First-principles data

| formula | symmetry | case | functional | calculated E_gap [eV] |
|---|---|---|---|---|
| CoZrSi | Pnma, orthorhombic | - | r²SCAN+rVV10 | 0.0 |
| Ga2SiSe(110) | I-42d, tetragonal | 8.0 Å thick film | r²SCAN+rVV10 | 1.1 |